Calculated properties

## Ta<sub>2</sub>Bi<sub>2</sub>CaO<sub>9</sub> (No. 36)
G0W0@r2SCAN (with r2SCAN's spin-orbit coupling added) results
computed least direct gap by G0W0 with spin-orbit coupling: 4.66 eV
computed excess of the least direct gap over the band gap by G0W0 with spin-orbit coupling: 0.03 eV

## GaSbTe (No. 62)
G0W0@r2SCAN (with r2SCAN's spin-orbit coupling added) results
computed least direct gap by G0W0 with spin-orbit coupling: 1.15 eV
computed excess of the least direct gap over the band gap by G0W0 with spin-orbit coupling: 0.03 eV

## orthorhombic TiLa<sub>2</sub>O<sub>5</sub>
G0W0@r2SCAN (with r2SCAN's spin-orbit coupling added) results
computed least direct gap by G0W0 with spin-orbit coupling: 5.87 eV
computed excess of the least direct gap over the band gap by G0W0 with spin-orbit coupling: 0.17 eV

## Nb<sub>2</sub>Sr<sub>4</sub>O<sub>9</sub> (No. 165)
G0W0@r2SCAN (with r2SCAN's spin-orbit coupling added) results
computed least direct gap by G0W0 with spin-orbit coupling: 6.08 eV
computed excess of the least direct gap over the band gap by G0W0 with spin-orbit coupling: 0.00 eV

## SrCa2(PO4)2 (R-3m)
G0W0@r2SCAN (with r2SCAN's spin-orbit coupling added) results
computed least direct gap by G0W0 with spin-orbit coupling: 8.75 eV
computed excess of the least direct gap over the band gap by G0W0 with spin-orbit coupling: 0.00 eV

## Al<sub>4</sub>CON<sub>2</sub> (No. 121)
G0W0@r2SCAN results
computed least direct gap by G0W0 with spin-orbit coupling: 4.26 eV
computed excess of the least direct gap over the band gap by G0W0 with spin-orbit coupling: 0.56 eV

## ReAlGe (P4/nmm)
G0W0@r2SCAN (with r2SCAN's spin-orbit coupling added) results
computed least direct gap by G0W0 with spin-orbit coupling: 0.80 eV
computed excess of the least direct gap over the band gap by G0W0 with spin-orbit coupling: 0.37 eV

## cubic AlKO<sub>2</sub>
G0W0@r2SCAN results
computed least direct gap by G0W0 with spin-orbit coupling: 6.07 eV
computed excess of the least direct gap over the band gap by G0W0 with spin-orbit coupling: 0.00 eV

## chalcopyrite SnZnP<sub>2</sub> (No. 122)
G0W0@r2SCAN (with r2SCAN's spin-orbit coupling added) results
computed least direct gap by G0W0 with spin-orbit coupling: 1.64 eV
computed excess of the least direct gap over the band gap by G0W0 with spin-orbit coupling: 0.00 eV

## Zn5Te4Se (P3m1)
G0W0@r2SCAN (with r2SCAN's spin-orbit coupling added) results
computed least direct gap by G0W0 with spin-orbit coupling: 1.47 eV
computed excess of the least direct gap over the band gap by G0W0 with spin-orbit coupling: 0.00 eV

## Li2Ti4O9 (P-3c1)
G0W0@r2SCAN results
computed least direct gap by G0W0 with spin-orbit coupling: 4.98 eV
computed excess of the least direct gap over the band gap by G0W0 with spin-orbit coupling: 0.11 eV

## Li<sub>2</sub>KAs (No. 59)
G0W0@r2SCAN (with r2SCAN's spin-orbit coupling added) results
computed least direct gap by G0W0 with spin-orbit coupling: 1.90 eV
computed excess of the least direct gap over the band gap by G0W0 with spin-orbit coupling: 0.00 eV

## La3ScO6 (R-3)
G0W0@r2SCAN (with r2SCAN's spin-orbit coupling added) results
computed least direct gap by G0W0 with spin-orbit coupling: 6.48 eV
computed excess of the least direct gap over the band gap by G0W0 with spin-orbit coupling: 0.00 eV

## GaZn<sub>2</sub>AgTe<sub>4</sub> (No. 8)
G0W0@r2SCAN (with r2SCAN's spin-orbit coupling added) results
computed least direct gap by G0W0 with spin-orbit coupling: 0.54 eV
computed excess of the least direct gap over the band gap by G0W0 with spin-orbit coupling: 0.00 eV

## CaZn3O4 (Cm)
G0W0@r2SCAN (with r2SCAN's spin-orbit coupling added) results
computed least direct gap by G0W0 with spin-orbit coupling: 3.40 eV
computed excess of the least direct gap over the band gap by G0W0 with spin-orbit coupling: 0.00 eV

## beta-LaSc3(BO3)4 (R32)
G0W0@r2SCAN (with r2SCAN's spin-orbit coupling added) results
computed least direct gap by G0W0 with spin-orbit coupling: 8.13 eV
computed excess of the least direct gap over the band gap by G0W0 with spin-orbit coupling: 0.32 eV